Calculated properties

At the r²SCAN level, the Σ75 (7-51)[11-2] symmetric tilt grain boundary in fluorite NiSi2 (remark: not checked against measurements; a lower structure may exist; may depend on the cell's size) shows a γGB of 0.94 J/m2 and an excess volume per area, ΔV/A of 0.30 Å.
At the ωB97M-V/SMD//B3LYP-D4 with no outer waters level, the aqueous conversion of [Fe(C2H4NO2)2(H2O)2]⁺ (octahedral, sextet, ligand bound by 2 amine N and 2 carboxyl O) to [Fe(C2H4NO2)(C2H5NO2)(OH)(H2O)2]⁺ (octahedral, sextet, ligand bound by 1 amine N and 2 carboxyl O, protonated at amine N) (balanced by liquid water; ligand, in any protonation state: glycinate) (remark: not checked against measurements) shows a standard Gibbs energy change (ΔG°, 25 °C) of 9.8 kJ/mol.
According to PBE0-D3(BJ)//ωB97X-D3(BJ), the gas-phase dissociative ionization e⁻ + 1,3,5-C6H3F3 → C6H3F2⁺ (SMILES Fc1c[c]cc(F)c1) + F + 2 e⁻ (parent molecule: 1,3,5-trifluorobenzene) has a reaction threshold energy from thermochemistry at 0 K of 14.31 eV.
According to HSE06 ΔSCF on r²SCAN+rVV10 geometries, a surface Al atom (bonded to 3 N, and to S of the adsorbate; 0.1 Å below the adsorbate-free surface's top heavy atom) beside intact adsorbed EtSH on bare AlN(10-10) (coverage 1.08 per nm²) (remark: its lab check passed, but had no case like this; its calibration, in a metal, may not carry over; at best metastable, as a reacted form is lower) has a binding energy Eb of the aluminum 2p3/2 level with respect to the vacuum level of the surface without adsorbates (calibrated to one measured line) of 77.86 eV.